With r2SCAN+rVV10, we obtain for CuInUS$_{3}$ (Cmcm, No. 63) a ΔE$_{f}$ of -1.1 eV atom⁻¹.

Calculations on SbTe (Pm, No. 6) with r2SCAN+rVV10 yield a ΔE$_{f}$ of -0.1 eV atom⁻¹.

With r2SCAN, we obtain for HfTi$_{2}$CN$_{2}$ (P$\bar{3}$m1, No. 164) a ΔE$_{f}$ of -1.6 eV atom⁻¹.

Calculations on NaCaHO (Cm, No. 8) with r2SCAN+rVV10 yield a ΔE$_{f}$ of -1.8 eV atom⁻¹.

Calculations on Bi$_{2}$InTaO$_{7}$ (Imma, No. 74) with HSE06 yield a ΔE$_{f}$ of -1.8 eV atom⁻¹.

Calculations on Mg$_{3}$(SO$_{4}$)$_{2}$(SeO$_{4}$) (I4$_{1}$/amd, No. 141) with r2SCAN yield a ΔE$_{f}$ of -1.9 eV atom⁻¹.

With r2SCAN, we obtain for Rb2Zn2ThSeS4 (Cmc21) a ΔE$_{f}$ of -1.5 eV atom⁻¹.

With HSEsol, we obtain for Ca6La5InGa18O6S36 (P1) a ΔE$_{f}$ of -1.6 eV atom⁻¹.